{"formula": "Al4Si3O12", "sg": "No. 122", "xc": "r²SCAN", "density ρ [g/cm³]": 3.59, "formation energy ΔEcp relative to the most competing phases [meV/atom]": 20, "cohesive energy per atom [eV per atom]": 6.45}
{"formula": "CaMgGe3", "sg": "Pm-3n", "xc": "r²SCAN", "density ρ [g/cm³]": 4.24, "cohesive energy per atom [eV per atom]": 3.27, "DOS at the Fermi level [per eV per atom]": 0.366}
{"formula": "BaNb2O3", "sg": "No. 139", "xc": "r²SCAN", "density ρ [g/cm³]": 6.89, "cohesive energy per atom [eV per atom]": 6.42, "DOS at the Fermi level [per eV per atom]": 0.345}
{"formula": "Cs6Ta3Ni3Zn4As10", "sg": "No. 115", "xc": "r²SCAN", "density ρ [g/cm³]": 6.17, "formation energy ΔEcp relative to the most competing phases [meV/atom]": 31, "cohesive energy per atom [eV per atom]": 3.47, "DOS at the Fermi level [per eV per atom]": 0.17}
{"formula": "NiO2", "sg": "Pnnm", "xc": "r2SCAN+rVV10", "density ρ [g/cm³]": 5.94, "cohesive energy per atom [eV per atom]": 4.39}
{"formula": "Zr3AgHg2", "sg": "No. 65", "xc": "r²SCAN", "density ρ [g/cm³]": 10.43, "formation energy ΔEcp relative to the most competing phases [meV/atom]": 30, "cohesive energy per atom [eV per atom]": 3.65, "DOS at the Fermi level [per eV per atom]": 0.53}
{"formula": "NiCuZn2", "sg": "No. 123", "xc": "r²SCAN", "density ρ [g/cm³]": 8.73, "formation energy ΔEcp relative to the most competing phases [meV/atom]": 9, "cohesive energy per atom [eV per atom]": 3.03, "DOS at the Fermi level [per eV per atom]": 0.40}
{"formula": "CaMnSi", "sg": "P4/nmm", "xc": "r²SCAN", "density ρ [g/cm³]": 3.29, "formation energy ΔEcp relative to the most competing phases [meV/atom]": -67, "cohesive energy per atom [eV per atom]": 3.85}
{"formula": "Cu2Si2O5", "sg": "No. 5", "xc": "r2SCAN+U+rVV10", "density ρ [g/cm³]": 3.48, "formation energy ΔEcp relative to the most competing phases [meV/atom]": 74}
{"formula": "Na3Ga3Te2O12", "sg": "No. 3", "xc": "r²SCAN", "density ρ [g/cm³]": 4.72, "formation energy ΔEcp relative to the most competing phases [meV/atom]": 106, "cohesive energy per atom [eV per atom]": 4.17}
{"formula": "LaYCu6Ga4Rh4O24", "sg": "No. 203", "xc": "r²SCAN", "density ρ [g/cm³]": 7.01, "formation energy ΔEcp relative to the most competing phases [meV/atom]": 22, "cohesive energy per atom [eV per atom]": 4.84}
{"formula": "Li4TlBiO6", "sg": "P2/c", "xc": "r²SCAN", "density ρ [g/cm³]": 6.90, "formation energy ΔEcp relative to the most competing phases [meV/atom]": 31, "cohesive energy per atom [eV per atom]": 3.82}
{"formula": "Zr8CN2", "sg": "C2/m", "xc": "r²SCAN", "density ρ [g/cm³]": 6.45, "formation energy ΔEcp relative to the most competing phases [meV/atom]": 80, "cohesive energy per atom [eV per atom]": 6.57, "DOS at the Fermi level [per eV per atom]": 0.43}
{"formula": "Cs5SbO5", "sg": "Pna21", "case": "no spin", "xc": "r²SCAN", "density ρ [g/cm³]": 4.80, "cohesive energy per atom [eV per atom]": 3.36}
{"formula": "SrIF (strontium fluoroiodide)", "sg": "No. 129", "xc": "r2SCAN+rVV10", "density ρ [g/cm³]": 4.90, "formation energy ΔEcp relative to the most competing phases [meV/atom]": -61, "cohesive energy per atom [eV per atom]": 4.60}
{"formula": "TlAl7Cr7HfSb8O48", "sg": "No. 5", "xc": "r2SCAN+U", "density ρ [g/cm³]": 5.99, "formation energy ΔEcp relative to the most competing phases [meV/atom]": 49}
{"formula": "WCoNi2", "sg": "No. 139", "xc": "r²SCAN", "density ρ [g/cm³]": 12.91, "formation energy ΔEcp relative to the most competing phases [meV/atom]": 78, "cohesive energy per atom [eV per atom]": 5.47, "DOS at the Fermi level [per eV per atom]": 0.68}
{"formula": "Ag15Cd8MoSi8Te8Se24", "sg": "No. 1", "xc": "r2SCAN+rVV10", "density ρ [g/cm³]": 5.66, "formation energy ΔEcp relative to the most competing phases [meV/atom]": 115, "cohesive energy per atom [eV per atom]": 3.24, "DOS at the Fermi level [per eV per atom]": 0.00}
{"formula": "V14N15", "sg": "P-6m2", "xc": "r²SCAN", "density ρ [g/cm³]": 6.23, "formation energy ΔEcp relative to the most competing phases [meV/atom]": 59, "cohesive energy per atom [eV per atom]": 5.98, "DOS at the Fermi level [per eV per atom]": 0.19}
{"formula": "RbPb2Br5", "sg": "No. 140", "xc": "r2SCAN+rVV10", "density ρ [g/cm³]": 5.88, "formation energy ΔEcp relative to the most competing phases [meV/atom]": -22, "cohesive energy per atom [eV per atom]": 3.13}
{"formula": "PdSnTe3", "sg": "No. 166", "xc": "r2SCAN+rVV10", "density ρ [g/cm³]": 7.32, "formation energy ΔEcp relative to the most competing phases [meV/atom]": 11}
{"formula": "SrNiO2", "sg": "No. 47", "xc": "r2SCAN+U", "density ρ [g/cm³]": 5.50, "formation energy ΔEcp relative to the most competing phases [meV/atom]": 154}
{"formula": "CsTi18Ru2Bi8O", "sg": "No. 164", "xc": "r2SCAN+rVV10", "density ρ [g/cm³]": 7.60, "formation energy ΔEcp relative to the most competing phases [meV/atom]": 118, "cohesive energy per atom [eV per atom]": 4.61, "DOS at the Fermi level [per eV per atom]": 0.76}
{"formula": "MgSiP2 (magnesium silicon phosphide)", "sg": "No. 92", "xc": "r²SCAN", "density ρ [g/cm³]": 2.20, "formation energy ΔEcp relative to the most competing phases [meV/atom]": 71, "cohesive energy per atom [eV per atom]": 3.75, "experiment": "MgSiP2 (chalcopyrite, I-42d): density = 2.3 g/cm³ (298 K, X-ray)"}